Calculated properties

compound, symmetry, theory, reflectivity for light of wavelength 450 nm [%], reflectivity for light of wavelength 550 nm [%], reflectivity for light of wavelength 633 nm [%], reflectivity for light of wavelength 650 nm [%]
CuK2Te2, #12, r2SCAN+rVV10, 13, 6, 25, 29
Al7Cu2Ba3, #166, r2SCAN, 56, 61, 61, 61
Ga16Ir3Y4, #123, r2SCAN, 56, 55, 58, 58
Zn2Mg5Ca, #71, r2SCAN, 75, 76, 75, 76